Computed values

Crystal, System, Theory, Remark, Base-10 logarithm of the uptake rate on W(110) relative to SiO₂ at 250 °C
clean W(110) vs. amorphous SiO₂ with 4.1 OH/nm², "initial uptake of MoOCl4 after the inhibitor bis(dimethylamino)dimethylsilane (100 Pa; a full layer wherever it stays), at 10 Pa precursor", transition-state theory on rev-vdW-DF2//r2SCAN+rVV10 (no better than guessing on published processes), "this method missed its lab check on sticking probabilities; first steps on ideal surfaces, not a film's selectivity; one patch of a glass that a learned potential made; the slab has a lower form; this approach missed its lab check on selectivity; uptake on W(110) is rough", 10.2